r2SCAN gives a phosphorus atom occupying an oxygen lattice site in monoclinic hafnium oxide (O site with 4 Hf ligands, mean bond length 2.20 Å, net spin moment 1 μB when the charge is +4 and 0 μB when it is +3) (remark: it has rearranged away from the named sites; one charge is never the lowest (negative U); such values missed their lab check) a photoluminescence linewidth at 0 K for recombination of a conduction-band electron with the defect in charge state +4 of 0.48 eV.